Formula	Space group	Case	Theory	Result
PtNiSi2	Pm	-	GGA-PBEsol	Ni–neighbour distance averaged over the 10 closest atoms 2.550 angstrom
ordered In0.4Ga0.6As(100) surface	I-4m2, No. 119	film thickness 6.2 Å	GGA-PBEsol	electron affinity χ 4.79 eV